Calculations on the Ruddlesden-Popper form of Sr₅Ti₄O₁₃ ((001) film clamped to the lattice of SrRuO3, space group Ccc2, the ideal Ruddlesden-Popper cell's axes a ≤ b) with r²SCAN+rVV10 (remark: not checked against measurements; functionals disagree on whether it's polar; the cell is polar, so this may be a frozen ferroelectric's response; its symmetry isn't settled) yield a polarization estimated from nominal ionic charges of 3.3 μC/cm2.

With r²SCAN+rVV10, we obtain for SrTiO₃ with the perovskite structure ((111) film at +3% biaxial strain, space group Cc, pseudocubic axes a ≤ b ≤ c) (remark: not checked against measurements; the cell is polar, so this may be a frozen ferroelectric's response; omits the quantum motion that keeps real SrTiO3 non-polar) a polarization estimated from nominal ionic charges of 25.6 μC/cm2.

Calculations on rutile-phase TiO₂ containing 2 Al in place of Ti and 1 vacant O site per 16 formula units ((101) epilayer commensurately strained on MoO₂, most stable atomic arrangement identified, sp. gr. P1, crystallographic axes of ideal rutile) with GGA-PBEsol (remark: not checked against measurements; the rutile cell can't hold a distortion that may lower it; for one orientation of the dopants; the cell is polar, so this may be a frozen ferroelectric's response; undoped rutile TiO2 comes out much too soft; includes local shifts around the defects) yield a polarization estimated from nominal ionic charges of 10.2 μC/cm2.

With LDA, we obtain for TiO₂ in the rutile structure with Al on 1 of the Ti sites and H on 1 of the interstitial sites in 8 formula units (lowest-energy configuration found, (110) film epitaxially strained to SnO₂, space group P1, axes of the ideal rutile cell with a ≤ b) (remark: not checked against measurements; the cell is polar, so this may be a frozen ferroelectric's response; undoped rutile TiO2 comes out much too soft; includes local shifts around the defects) a polarization estimated from nominal ionic charges of 21.4 μC/cm2.

With LDA, we obtain for a Ruddlesden-Popper Sr₂TiO₄ supercell (4 f.u.) containing 1 La on the Sr sublattice and 1 Sc on the Ti sublattice (lowest arrangement found, stress-free, space group P1, the ideal Ruddlesden-Popper cell's axes a ≤ b) (remark: not checked against measurements; the cell is polar, so this may be a frozen ferroelectric's response; includes local shifts around the defects) a polarization estimated from nominal ionic charges of 4.1 μC/cm2.

Calculations on perovskite SrTiO3 with 1 Ba for Sr in 4 formula units ((110) film at +2% biaxial strain, space group Pm, pseudocubic axes a ≤ b) with LDA (remark: not checked against measurements; for one orientation of the dopants; the cell is polar, so this may be a frozen ferroelectric's response; omits the quantum motion that keeps real SrTiO3 non-polar; includes local shifts around the defects) yield a polarization estimated from nominal ionic charges of 20.9 μC/cm2.

Calculations on rutile-phase TiO₂ containing 1 Ba in place of Ti and 1 vacant O site per 16 formula units (lowest in energy of the arrangements tried, relaxed to σ_ij = 0, P1 space group, indexed on the ideal rutile cell with a ≤ b) with LDA (remark: not checked against measurements; the rutile cell is partly reconstructed; the rutile cell can't hold a distortion that may lower it; the cell is polar, so this may be a frozen ferroelectric's response; undoped rutile TiO2 comes out much too soft; includes local shifts around the defects) yield a polarization estimated from nominal ionic charges of 40.0 μC/cm2.

Calculations on rutile-phase TiO₂ containing 1 Pb in place of Ti and 1 vacant O site per 8 formula units (lowest-energy arrangement identified, zero stress, space group Cm (No. 8), axes of the ideal rutile cell with a ≤ b) with GGA-PBEsol (remark: not checked against measurements; the rutile cell is partly reconstructed; the cell is polar, so this may be a frozen ferroelectric's response; undoped rutile TiO2 comes out much too soft; includes local shifts around the defects) yield a polarization estimated from nominal ionic charges of 25.3 μC/cm2.

Calculations on the Ruddlesden-Popper form of Ba₃Ti₂O₇ (stress-free, space group Fmm2, the ideal Ruddlesden-Popper cell's axes a ≤ b) with r²SCAN+rVV10 (remark: not checked against measurements; functionals disagree on how polar it is; the cell is polar, so this may be a frozen ferroelectric's response) yield a polarization estimated from nominal ionic charges of 13.1 μC/cm2.

With GGA-PBEsol, we obtain for a perovskite cell of 4 SrTiO₃ units with 3 of its strontium atoms replaced by barium (lowest arrangement found, (111) film clamped to the lattice of SrRuO3, space group Pm, pseudocubic axes a ≤ b ≤ c) (remark: not checked against measurements; for one orientation of the dopants; the cell is polar, so this may be a frozen ferroelectric's response; omits the quantum motion that keeps real SrTiO3 non-polar; includes local shifts around the defects) a polarization estimated from nominal ionic charges of 17.6 μC/cm2.

Calculations on Zr-alloyed anatase TiO₂ with 1 Zr on the Ti sublattice per 8 formula units ((101) film at +2% biaxial strain, space group P1, the ideal anatase cell's axes) with GGA-PBEsol (remark: not checked against measurements; the cell is polar, so this may be a frozen ferroelectric's response; includes local shifts around the defects) yield a polarization estimated from nominal ionic charges of 2.4 μC/cm2.

Calculations on an anatase cell of 8 TiO₂ units with 1 Lu and 1 Ta occupying Ti positions (lowest in energy of the arrangements tried, relaxed to σ_ij = 0, P4̄ space group, indexed on the ideal anatase cell with a ≤ b) with LDA (remark: not checked against measurements; functionals disagree on whether it's polar; includes local shifts around the defects) yield a polarization estimated from nominal ionic charges of 0.0 μC/cm2.

With LDA, we obtain for a perovskite cell of 8 SrTiO₃ units with 4 of its strontium atoms replaced by barium (one quasi-random cell, (001) film clamped to the lattice of SrVO3, space group P42mc, pseudocubic axes a ≤ b) (remark: not checked against measurements; for one orientation of the dopants; the cell is polar, so this may be a frozen ferroelectric's response; omits the quantum motion that keeps real SrTiO3 non-polar; includes local shifts around the defects) a polarization estimated from nominal ionic charges of 35.2 μC/cm2.

Calculations on rutile TiO2 with 2 Al for Ti and 1 O vacancy in 8 formula units (lowest arrangement found, (101) film strained 50% of the way to the lattice of MoO2, space group P1, the ideal rutile cell's axes) with GGA-PBEsol (remark: not checked against measurements; the cell is polar, so this may be a frozen ferroelectric's response; undoped rutile TiO2 comes out much too soft; includes local shifts around the defects) yield a polarization estimated from nominal ionic charges of 17.1 μC/cm2.

With r²SCAN+rVV10, we obtain for a rutile TiO₂ supercell (16 formula units) with 1 Al and 1 P substituting for Ti atoms (lowest in energy of the arrangements tried, relaxed to σ_ij = 0, P1 space group, indexed on the ideal rutile cell with a ≤ b) (remark: not checked against measurements; the rutile cell can't hold a distortion that may lower it; the cell is polar, so this may be a frozen ferroelectric's response; undoped rutile TiO2 comes out much too soft; includes local shifts around the defects) a polarization estimated from nominal ionic charges of 15.9 μC/cm2.

Calculations on BaTiO₃ with the perovskite structure ((111) layer biaxially strained by -2%, R3m space group, pseudocubic axes a, b, c sorted from shortest to longest) with r²SCAN+rVV10 (remark: not checked against measurements; the cell is polar, so this may be a frozen ferroelectric's response) yield a polarization estimated from nominal ionic charges of 19.6 μC/cm2.

Calculations on a perovskite cell of 8 SrTiO₃ units with 6 of its strontium atoms replaced by calcium (one special quasirandom structure relaxed to zero stress, space group P42mc, pseudocubic a ≤ b ≤ c) with r²SCAN+rVV10 (remark: not checked against measurements; the perovskite cell's tilts and polarity may come from its cation order; the cell is polar, so this may be a frozen ferroelectric's response; omits the quantum motion that keeps real SrTiO3 non-polar; includes local shifts around the defects) yield a polarization estimated from nominal ionic charges of 23.1 μC/cm2.

Calculations on a Ruddlesden-Popper Sr₃Ti₂O₇ supercell (2 f.u.) containing 1 La on the Sr sublattice and 1 Al on the Ti sublattice (lowest arrangement found, stress-free, space group Pm, the ideal Ruddlesden-Popper cell's axes a ≤ b) with GGA-PBEsol (remark: not checked against measurements; functionals disagree on whether it's polar; the cell is polar, so this may be a frozen ferroelectric's response; includes local shifts around the defects) yield a polarization estimated from nominal ionic charges of 1.1 μC/cm2.

Calculations on a perovskite cell of 8 SrTiO₃ units with 1 of its strontium atoms replaced by cadmium (stress-free, space group C2, pseudocubic axes a ≤ b ≤ c) with r²SCAN+rVV10 (remark: not checked against measurements; functionals disagree on whether it's polar; the cell is polar, so this may be a frozen ferroelectric's response; omits the quantum motion that keeps real SrTiO3 non-polar; includes local shifts around the defects) yield a polarization estimated from nominal ionic charges of 9.6 μC/cm2.

Calculations on perovskite SrTiO₃:Mg,Nb (1 Mg_Ti + 2 Nb_Ti per 4 f.u.) (lowest-energy config. found, stress = 0, SG P1, pseudocubic a ≤ b ≤ c) with r²SCAN+rVV10 (remark: not checked against measurements; functionals disagree on how polar it is; the cell is polar, so this may be a frozen ferroelectric's response; omits the quantum motion that keeps real SrTiO3 non-polar; includes local shifts around the defects) yield a polarization estimated from nominal ionic charges of 10.1 μC/cm2.

Calculations on perovskite SrTiO3 with 1 Y for Ti and 1 interstitial H in 4 formula units (lowest arrangement found, stress-free, space group P1, pseudocubic axes a ≤ b ≤ c) with LDA (remark: not checked against measurements; the cell is polar, so this may be a frozen ferroelectric's response; omits the quantum motion that keeps real SrTiO3 non-polar; includes local shifts around the defects) yield a polarization estimated from nominal ionic charges of 15.0 μC/cm2.

With GGA-PBEsol, we obtain for the 16-formula-unit anatase TiO₂ cell containing 1 Y_Ti and 1 Cl_O (lowest-energy configuration found, zero stress, space group Pm, axes of the ideal anatase cell with a ≤ b) (remark: not checked against measurements; the cell is polar, so this may be a frozen ferroelectric's response; includes local shifts around the defects) a polarization estimated from nominal ionic charges of 3.6 μC/cm2.